Calculated properties

[r2SCAN meta-GGA] Ta2CoIrGe2 [Pmc21]: a = 3.789 Å, unit-cell edge length b = 7.277 Å, c = 6.382 Å, density ρ = 14.31 g/cc, mean nearest-neighbour (NN) spacing = 2.468 Å, shortest bond length from Ta to its first coordination sphere = 2.625 Å
[r2SCAN meta-GGA] Cu2CdGeTe4 [I-4], -3% biaxial strain in the (001) plane: a = 5.941 Å, c = 12.70 Å, density ρ = 6.096 g/cc, mean nearest-neighbour (NN) spacing = 2.594 Å, shortest bond length from Te to its first coordination sphere = 2.552 Å, distance from tellurium to the furthest atom in its first coordination sphere = 2.790 Å [measured: unstrained Cu2CdGeTe4 (stannite, I-42m): density 6.12 g/cm³ (300 K, X-ray)]